DFT results

Cu<sub>3</sub>VTe<sub>2</sub>Se<sub>2</sub> (space group Cmm2, No. 35) by r²SCAN (remark: signs depend on the cell's orientation) → SHG coefficient d<sub>31</sub> 25.1 pm/V, SHG coefficient d<sub>33</sub> -17.4 pm/V, SHG coefficient d<sub>32</sub> -3.60 pm/V
IrNb3(PO4)6 (space group R3) by r²SCAN (remark: signs depend on the cell's orientation) → SHG coefficient d<sub>33</sub> -23.7 pm/V, SHG coefficient d<sub>22</sub> 18.5 pm/V, SHG coefficient d<sub>31</sub> 14.4 pm/V, SHG coefficient d<sub>11</sub> -2.26 pm/V
orthorhombic GeS2 (space group Fdd2) by r²SCAN (remark: signs depend on the cell's orientation) → SHG coefficient d<sub>31</sub> 13.6 pm/V, SHG coefficient d<sub>32</sub> -7.74 pm/V, SHG coefficient d<sub>33</sub> 7.58 pm/V
MgHgSe2 (space group Pmn21) by r²SCAN (remark: signs depend on the cell's orientation) → SHG coefficient d<sub>33</sub> 46.2 pm/V, SHG coefficient d<sub>31</sub> -24.6 pm/V, SHG coefficient d<sub>32</sub> -15.9 pm/V
orthorhombic LiGaSe<sub>2</sub> by r²SCAN (remark: signs depend on the cell's orientation) → SHG coefficient d<sub>33</sub> 19.7 pm/V, SHG coefficient d<sub>31</sub> -8.78 pm/V, SHG coefficient d<sub>32</sub> -7.69 pm/V
Mg<sub>2</sub>ScNbO<sub>6</sub> (space group R3, No. 146) by r²SCAN (remark: signs depend on the cell's orientation) → SHG coefficient d<sub>33</sub> -9.92 pm/V, SHG coefficient d<sub>22</sub> 2.50 pm/V, SHG coefficient d<sub>11</sub> -0.88 pm/V, SHG coefficient d<sub>31</sub> -0.21 pm/V
C<sub>6</sub>H<sub>12</sub>Cl<sub>2</sub>GeSe<sub>2</sub> (space group Cmc2<sub>1</sub>, No. 36) by r²SCAN (remark: signs depend on the cell's orientation) → SHG coefficient d<sub>33</sub> 1.70 pm/V, SHG coefficient d<sub>31</sub> -1.20 pm/V, SHG coefficient d<sub>32</sub> -0.38 pm/V
SrC<sub>2</sub>O<sub>2</sub>N<sub>2</sub> (space group R3c, No. 161) by r²SCAN (remark: signs depend on the cell's orientation) → SHG coefficient d<sub>22</sub> -3.28 pm/V, SHG coefficient d<sub>31</sub> 0.16 pm/V, SHG coefficient d<sub>33</sub> 0.14 pm/V
LaCu<sub>2</sub>AlS<sub>4</sub> (space group I222, No. 23) by r²SCAN (remark: signs depend on the cell's orientation) → SHG coefficient d<sub>14</sub> 13.7 pm/V
BiTiSbO6 (space group P312) by r²SCAN (remark: signs depend on the cell's orientation) → SHG coefficient d<sub>22</sub> -2.93 pm/V
IrSi<sub>3</sub>As<sub>2</sub> (space group P1, No. 1) by r²SCAN (remark: signs depend on the cell's orientation) → SHG coefficient d<sub>33</sub> -231 pm/V, SHG coefficient d<sub>13</sub> -105 pm/V, SHG coefficient d<sub>16</sub> -18.8 pm/V, SHG coefficient d<sub>14</sub> -13.9 pm/V, SHG coefficient d<sub>12</sub> -13.5 pm/V, SHG coefficient d<sub>11</sub> -10.8 pm/V
AgGaS2 (space group Pna21) by r²SCAN (remark: signs depend on the cell's orientation) → SHG coefficient d<sub>33</sub> -19.8 pm/V, SHG coefficient d<sub>31</sub> 7.21 pm/V, SHG coefficient d<sub>32</sub> 6.91 pm/V
Ba<sub>4</sub>Nb<sub>2</sub>TeO<sub>12</sub> (space group R3m, No. 160) by r²SCAN (remark: signs depend on the cell's orientation) → SHG coefficient d<sub>33</sub> 3.54 pm/V, SHG coefficient d<sub>22</sub> -1.79 pm/V, SHG coefficient d<sub>31</sub> 1.60 pm/V
MoO<sub>2</sub>Cl<sub>2</sub>·H<sub>2</sub>O (space group Pmn2<sub>1</sub>, No. 31) by r²SCAN (remark: signs depend on the cell's orientation) → SHG coefficient d<sub>31</sub> -2.06 pm/V, SHG coefficient d<sub>33</sub> -1.57 pm/V, SHG coefficient d<sub>32</sub> -1.49 pm/V
BiScO3 (space group R3c) by r²SCAN (remark: signs depend on the cell's orientation) → SHG coefficient d<sub>33</sub> -7.31 pm/V, SHG coefficient d<sub>31</sub> -6.23 pm/V, SHG coefficient d<sub>22</sub> 0.14 pm/V
ZnZrNb<sub>2</sub>O<sub>8</sub> (space group P2, No. 3) by r²SCAN (remark: signs depend on the cell's orientation) → SHG coefficient d<sub>22</sub> -1.98 pm/V, SHG coefficient d<sub>16</sub> 1.54 pm/V, SHG coefficient d<sub>23</sub> 0.26 pm/V, SHG coefficient d<sub>14</sub> -0.17 pm/V